First-principles data

| Crystal | System | Functional | Remark | Result |
|---|---|---|---|---|
| one H2S molecule on free-standing monolayer h-BN with a triangular nine-atom hole (six B and three N) whose 9 rim atoms each carry one H | in its physisorption well | HSE06-D3(BJ) on r2SCAN+rVV10 geometries | - | calculated band gap at Γ for a periodic sheet of 96 atoms 5.33 eV |
| one H2 molecule on free-standing monolayer 1H-MoS2 with one S vacancy in the upper face | in its physisorption well on the upper side | HSE06-D3(BJ) on r2SCAN+rVV10 geometries | the molecule can also react with the sheet | calculated band gap at Γ for a periodic sheet of 80 atoms 1.72 eV |
| free-standing pristine hexagonal bilayer SiO2 | in a periodic sheet of 84 atoms | HSE06-D3(BJ) on r2SCAN+rVV10 geometries | - | calculated gap between the filled and empty levels at Γ 7.34 eV |